r²SCAN+rVV10 predicts that the (213) surface of NbAu3 (I4/mmm) has a surface energy of 1.81 J/m².
r²SCAN+rVV10 predicts that a (103)-oriented CsZn4As3 surface (P4/mmm, #123) has a surface energy of 0.48 J/m².